[HSE06+D3] cadmium iodide (space group No. 164), sheet, 4 layers: calculated E_gap = 3.3 eV [experiment: bulk CdI2 (hexagonal): band gap 3.47 eV]